formula & space group & case & functional & result \\
\hline
KNaLiNiO2 & I-4m2, no. 119 & - & HSE06 & maximum atom-resolved spin moment 0.919 μ_B; alloy formation enthalpy from the I4/mmm parent compounds KNa2NiO2 and KLi2NiO2 35.17 meV atom⁻¹ \\
LiBaAs & P-6m2, no. 187 & Ba-site Sr, substituted fraction x = 1/8 & PBEsol & ΔE_sub 0.09 eV \\